Simulation summary

| compound | symmetry | case | method | distance between the Al-P neighbours that the load stretches most (at 0% shear strain) [Å] | distance between the Al-P neighbours that the load stretches most (at 1.4% shear strain) [Å] | distance between the Al-P neighbours that the load stretches most (at 3.5% shear strain) [Å] | distance between the Al-P neighbours that the load stretches most (at 7% shear strain) [Å] | distance between the Al-P neighbours that the load stretches most (at 10.5% shear strain) [Å] | distance between the Al-P neighbours that the load stretches most (at 14% shear strain) [Å] |
|---|---|---|---|---|---|---|---|---|---|
| cubic aluminium phosphide (AlP) | No. 216 | (111)[1-10] shear loading, all other σij = 0 | r2SCAN | 2.370 | 2.370 | 2.371 | 2.374 | 2.379 | 2.385 |